* (1̄11)-oriented monoclinic HfO₂ after surface hydroxylation (2.3 × 10¹⁴ terminal and 2.3 × 10¹⁴ bridging OH groups/cm²), surface Hf atom (bonded to 6 O, and to O of the adsorbate; 2.0 Å below the adsorbate-free surface's top heavy atom; one of 2 alike) beside intact adsorbed Hf(OMe)4, surface concentration Γ = 0.76 nm⁻²: PBEsol ΔSCF on r2SCAN+rVV10 geometries (remark: its lab check passed, but had no case like this; a bond of the surface opens; less sure for a transition metal in a compound) Hf 4f7/2 binding energy shift relative to the substrate peak 0.02 eV